With PBE, we obtain for MoSi4Ti(110) surface (#22) (d_slab = 6.1 Å) an average nearest-neighbour interatomic distance of 2.448 Å, a vertical distance between the film's topmost and bottommost nuclei of 5.559 Å and a min. internuclear distance of 2.365 Å.